Calculated properties

Calculations on monoclinic ordered Ta0.5Nb0.5Sb (space group Cc) with SCAN (remark: doubtful: it includes the strain energy of another functional's geometry) yield an energy relative to the Pc order of 0.248 meV/atom.
Calculations on MgZn3O4 (space group Pm) with r2SCAN yield an energy relative to the Pc order of 0.210 meV/atom.